| crystal | system | functional | remark | ¹⁷O C_Q [MHz] | quadrupolar asymmetry parameter η_Q |
|---|---|---|---|---|---|
| amorphous In-Zn oxide (In:Zn = 2:1) | O atom (bonded to 4 In; 3.58 Å from the defect) at an O vacancy holding one H (charge +1; as H on metal; the missing O was bonded to 3 In; nearest metals In at 2.0 Å, In at 2.1 Å, In at 2.8 Å, In at 3.3 Å and In at 3.7 Å) | DFT (r2SCAN) | such values missed their lab check; a learned potential made the glass | -2.50 | 0.11 |